Calculated properties

Calculations on Ag3AlGa2S6 [P31c] with DFT (PBEsol) yield an incompressibility of 85 GPa.

With QSGW, we obtain for Y₂Se₃ [P3̄m1] (sheared by +1.5% between the [11̄00] and [0001] axes) an onset of the high-absorption region (α ≥ 10/μm) of 3.012 eV, a reflectance at 589 nm of 25.82 %, a real part of the complex refractive index at 589 nm of 3.066, a k at 589 nm of 0.000, a real part of the complex refractive index at 193 nm of 2.227 and a k at 193 nm of 2.131.

Calculations on InAlMgS₂Te₂ [C2] with DFT-LDA yield a calculated minimum direct energy gap of 1.327 eV.

With DFT (PBEsol), we obtain for Cd₃HgSe₂Te₂ [R3m] (ε_biax = -2% in the (101̄0) plane) a V/N of 30.8 A^3/atom.